Calculated properties

[r²SCAN+rVV10] vacuum-separated ZrO₂ (001) slab containing 6 cation planes and constructed from the non-centrosymmetric orthorhombic structure (space group Pca2_1), polar axis ∥ c, H₂O coverage of 3 per 27 Å² cell on each face, face signs from as-cut P (remark: this method missed its lab check; the film left that phase as it relaxed, and what it became depends on the search; rough, as the bare film leaves this phase): reaction energy per H₂O taken up by the bare film (negative if exothermic) = -1.339 eV
[PBEsol ΔSCF on HSE06 geometries] Si3N4 on the polar faces of Al0.25Ga0.75N, Si atom (bonded to 3 N at 1.76 to 1.82 Å; 1.6 Å from the defect's centre; 3.8 Å into the amorphous Si3N4 from the interface at the metal face (0001) of Al0.25Ga0.75N) at an N vacancy (charge -1; 3.4 Å into the amorphous Si3N4 from the interface at the metal face (0001) of Al0.25Ga0.75N) in a stack (remark: atoms' shifts narrowly missed their lab check; one small model of the interface; the frozen core made Si's shifts 12% too large in test molecules): XPS binding-energy shift of Si 2p from the same atom's defect-free value = -1.82 eV, Si 2p binding-energy shift excluding final-state screening, vs. the same atom with no defect = -1.31 eV, ΔEB^final(Si 2p), screening term only, vs. the same atom without the defect = -0.51 eV
[r²SCAN+rVV10] freestanding (101)-oriented monoclinic Hf₀.₅Zr₀.₅O₂ (P21/c) thin film with a thickness of 3 cation layers, alternating Hf and Zr planes, bare surfaces (remark: not checked against measurements; the film left that phase as it relaxed, and what it became depends on the search): ⟨dM–O⟩ for μ_2-O at the higher-E_vac surface = 1.95 Å, avg. O Bader charge (bound to 2 cations, higher-E_vac face) = -1.21 e, ⟨dM–O⟩ for μ_3-O at the higher-E_vac surface = 2.15 Å, avg. O Bader charge (bound to 3 cations, higher-E_vac face) = -1.33 e, ⟨dM–O⟩ for μ_4-O at the higher-E_vac surface = 2.23 Å, avg. O Bader charge (bound to 4 cations, higher-E_vac face) = -1.38 e
[rev-vdW-DF2] atomic P adsorbed on Rh(211): nearest surface Rh distance from adsorbate P = 2.31 Å
[transition-state theory on optB88-vdW//r²SCAN+rVV10] amorphous SiO₂ surface with an OH density of 4.1 nm⁻², Si(NCO)4 adsorbed, A = 1.45 nm², P = 10 Pa (remark: not checked against measurements; one patch of a glass that a learned potential made; the reference surface relaxed to a lower form; the slab has a lower form): log10 of the equilibrium fractional coverage of the molecular (non-dissociated) precursor state at 250 °C, ignoring its reactions = -4.0
[DD-PBE0] H_i in a-In-Zn-O (In:Zn = 1:5), electron chemical potential at the CBM, 24 sampled sites that can bind excess electrons (remark: a learned potential made the glass): percentage of sites with q = +1 as the lowest-energy charge state = 100 %
[transition-state theory on optB88-vdW//r²SCAN+rVV10] bare TiN(100), bis(ethylbenzene)molybdenum adsorbed on a full inhibitor layer of pyridine (bound by pyridine → C5H4N* + ½ H2; 4.5 per nm²), less one molecule per cell,, 1.78 nm² cell (remark: not checked against measurements; a structure isn't fully relaxed; with estimated vibrations): log10 of the rate coefficient for molecular desorption in s⁻¹ at 150 °C = 9.2, log10 of the rate coefficient for molecular desorption in s⁻¹ at 250 °C = 11.0, log10 of the rate coefficient for molecular desorption in s⁻¹ at 350 °C = 12.1
[ωB97M(2)//PBE0-D3(BJ)] the gas-phase reaction SbH2(iPr) → SbH + C3H8 (remark: not checked against measurements; the products need a change of spin): single-step barrier height in enthalpy at 298 K = 173.6 kJ mol⁻¹
[r²SCAN+rVV10] a-C:H with 36 at.% H (modeled as C₉₆H₅₄), one He atom, most stable site in a single supercell, center 2.37 Å from the nearest unperturbed host atom, shortest guest–host distance d(He–H) = 2.40 Å, static (remark: the glass is a bond-switching model): harmonic wavenumber ν̃ of the highest-frequency guest mode in a rigid glass matrix = 230 1/cm, 2nd highest harmonic frequency of the guest (host atoms fixed) = 140 1/cm, harmonic wavenumber ν̃ of the 3rd highest guest mode in a rigid glass matrix = 90 1/cm
[rev-vdW-DF2] tetragonal Al₂Cu(100) in I4/mcm, no. 140, outer planes as cut: Cu2/Al2/Al2/Cu2 at depths of 0.0/1.0/2.1/3.0 Å, axes: 6.0 × 6.0 × 4.9 Å (remark: not checked against measurements): E_surf (at mid-range chemical potentials) = 1.72 J m-2, E_surf (Al-poor limit) = 1.69 J m-2, E_surf (Al-rich limit) = 1.75 J m-2
[RPBE + defect scattering theory] cubic AlSc in Pm-3m, no. 221, aluminum vacancy (remark: not checked against measurements): Δρ0/c in the dilute limit = 9.99 μΩ cm per at.%
[LAK on r²SCAN geometries] P-substituted 3C-SiC (F-43m) at a doping level of 1.8×10²¹ atoms/cm³ (3.7% of C lattice positions), periodic dopants in the neutral charge state, lattice vectors of the r2SCAN-relaxed undoped host, spin-orbit effects omitted (remark: not checked against measurements): height of the Fermi level above the conduction band bottom in the undoped crystal with the same free-electron density and a uniform neutralising background = 0.699 eV